DFT results

With PET-MAD-S 1.6 (machine-learned potential), we obtain for the (110) orthorhombic ordered PtGe₀.₅Si₀.₅ surface (space group Pmc2₁) (t_film = 9.3 Å) a specific surface energy of 1.1 J m-2.
With DFT-LDA, we obtain for tetragonal CaPd₂As₂ (space group I4/mmm) a DOS within ~0.2 eV of EF of 0.387 states/eV per atom.
Calculations on the (100) orthorhombic PtPdGeSi surface (space group Pmn2₁) (t_film = 7.2 Å) with DFT (PBEsol) yield a specific surface energy of 1.5 J m-2.
With PW91, we obtain for Ba(Ce) in cubic CeLaRu₄ (space group F-43m) (1-in-4 replacement) a DOS within ~0.4 eV of EF of 1.415 states/eV per atom.